Compound; Symmetry; Method; 400–700 nm absorption cross section per volume of a sphere in water in the small-particle limit [μm²/μm³]; 700–1350 nm absorption cross section per volume of a sphere in water in the small-particle limit [μm²/μm³]
Hf₂GeSb; No. 160; r2SCAN; 11; 4.8
YZn₃; No. 63; r2SCAN; 22; 4.2
La₆CoRh₂Pt; No. 146; r2SCAN; 16; 5.3
BaAgAu₂Zn; No. 119; r2SCAN; 30; 5.3
ScHfCo2Al4; Amm2; r2SCAN; 16; 5.4
La3HfAs4; Cmmm; r²SCAN+rVV10; 11; 4.5
ZrPdZn₁₁; No. 12; r2SCAN; 13; 4.5
Ag₃In; No. 139; r2SCAN; 19; 1.8
HfTiW; No. 74; r2SCAN; 9.9; 4.8
MgPtGa₆; No. 12; r2SCAN; 9.7; 2.8
Fe₂RhPt; No. 123; r2SCAN; 8.3; 2.6
TiTaNb₁₄; No. 65; r2SCAN; 14; 4.1
MAB phase Mo₂AlB₂; -; r2SCAN; 8.2; 5.9
BaAg₂In₁₀; No. 69; r2SCAN; 8.2; 2.2
Ca₂Pd₂Sb; No. 15; r2SCAN; 22; 5.9
TaNiZn; No. 189; r2SCAN; 10; 4.2